Calculated properties

Compound & Space group & Method & Remark & Result \\
\hline
B4 Ba1 N4 Te1(001) & P2$_{1}$/m & r²SCAN+rVV10 & - & surface energy 0.19 J/m2 \\
Cl6 Rb2 Si1 & Fm$\bar{3}$m & r²SCAN+rVV10 & - & mass density 2.97 g/cm3; energy above the convex hull of competing phases -9 meV per atom; cohesive energy per atom 3.45 eV/atom \\
B2 Ir3 Pa1 & P6/mmm & DFT-r2SCAN & the magnetic order is undecided & magnetization M 0.15 μB/atom \\
CuBr, doped with 10^16.4 cm⁻³ Li and 10^18.4 cm⁻³ Ag, grown at 200 °C with anion share 1 and 10^−3 bar of hydrogen, annealed at 200 °C & - & VASP (PBEsol with hybrid band edges) & hydrogen from H2 or its compound with the anion, whichever gives it the lower chemical potential & decimal logarithm of the hole number density per cubic centimetre 15.55; log10 of the compensating charge concentration in cm⁻³ 19.28; dopant supersaturation -0.277 eV \\
Cu1 Ru2 Sn3 Ta3 & Cc & DFT-HSE06 & - & calculated smallest direct band-gap energy E$_{g}$,dir 1.06 eV \\
F7 Hf1 Lu1 & P4$_{2}$mc & DFT-r2SCAN & - & mass density 5.89 g/cm3; energy above the convex hull of competing phases 50 meV per atom; cohesive energy per atom 6.04 eV/atom \\
Hf1 Mg1 Pd1 & P4/nmm & DFT-r2SCAN & - & cell volume per atom 18.4 Å^3/atom \\
Cl6 Cs2 Li1 Sc1 & R$\bar{3}$m & DFT-HSE06 & - & calculated smallest direct band-gap energy E$_{g}$,dir 5.41 eV \\
Sr3NPo & Pm-3m & r²SCAN+rVV10 & - & mass density 5.63 g/cm3; energy above the convex hull of competing phases 93 meV per atom; cohesive energy per atom 3.66 eV/atom; N(E$_{F}$) 0.38 per eV per atom \\
beryllium-doped GaAs with a dopant concentration of 10^18.2 cm⁻³, annealed at 400 °C after growth at 550 °C, an anion share of 0.7 and a hydrogen partial pressure of 10^−1 bar & - & VASP (PBEsol) & - & decimal logarithm of the hole number density per cubic centimetre 18.20; acceptor level E$_{A}$ 0.0202 eV; log10 of the compensating charge concentration in cm⁻³ 12.56; dopant supersaturation -0.843 eV \\
α-ZrNI & - & r²SCAN+D4 & - & calculated energy gap 1.67 eV \\
CaAl2O4 & P21/m & DD-r²SCANH & - & DD-r2SCANH minimum direct gap minus fundamental gap 0.00 eV \\